Computed values

rev-vdW-DF2 run on N on Se's site in free-standing monolayer 1T-HfSe2 finished: most stable charge with Fermi level in mid gap = -1 e
DFT-HSE06 run on Br adatom on free-standing monolayer 2H-MoS₂ finished: most stable charge with Fermi level in mid gap = 0.00 e, highest stable charge = 1 e, lowest stable charge = -1 e
dielectric-dependent range-separated hybrid r²SCAN run on O2 on Te's site in free-standing monolayer 2H-MoTe2 finished: most stable charge with Fermi level in mid gap = 0.00 e, highest stable charge = 1 e, lowest stable charge = -1 e
r²SCAN+rVV10 run on OH on P's site in free-standing monolayer phosphorene finished: most stable charge with Fermi level in mid gap = 0.00 e
dielectric-dependent range-separated hybrid r²SCAN run on O adatom on freestanding 1L-WS₂ (2H, biaxial strain ε = +4%) finished: most stable charge with Fermi level in mid gap = 0.00 e, only stable charge = 0.00 e
dielectric-dependent range-separated hybrid r²SCAN run on P adatom on free-standing monolayer 2H-WSe₂ finished: most stable charge with Fermi level in mid gap = 0.00 e, highest stable charge = 1 e, lowest stable charge = -1 e
rev-vdW-DF2 run on Sn-site Cu in free-standing 1T-SnS₂ single layer (remark: a further charge may be stable) finished: most stable charge with Fermi level in mid gap = 0.00 e
dielectric-dependent range-separated hybrid r²SCAN run on Pt on Pd's site in free-standing monolayer PdS2 (pentagonal) finished: most stable charge with Fermi level in mid gap = 0.00 e, only stable charge = 0.00 e
DFT-HSE06 run on In_ad on free-standing ML InSe finished: most stable charge with Fermi level in mid gap = 1 e, highest stable charge = 1 e, lowest stable charge = 0.00 e
dielectric-dependent range-separated hybrid r²SCAN run on Ta_Mo–H_ad complex in free-standing monolayer 2H-MoSe₂ finished: most stable charge with Fermi level in mid gap = 0.00 e, highest stable charge = 0.00 e, lowest stable charge = -1 e
rev-vdW-DF2 run on C on B's site beside P on N's site in free-standing monolayer h-BN finished: most stable charge with Fermi level in mid gap = 0.00 e
dielectric-dependent range-separated hybrid r²SCAN run on Pt-site Nb in free-standing 1T-PtSe₂ single layer finished: most stable charge with Fermi level in mid gap = 0.00 e, highest stable charge = 1 e, lowest stable charge = -1 e
rev-vdW-DF2 run on a vacancy of Zr in free-standing monolayer 1T-ZrS2 finished: most stable charge with Fermi level in mid gap = 0.00 e
rev-vdW-DF2 run on S-site Hf in free-standing 1T-HfS₂ single layer (remark: a further charge may be stable) finished: most stable charge with Fermi level in mid gap = 1 e
DFT-HSE06 run on adsorbed Ti atom on suspended single-layer penta-PdSe₂ finished: most stable charge with Fermi level in mid gap = 0.00 e, highest stable charge = 1 e, lowest stable charge = -1 e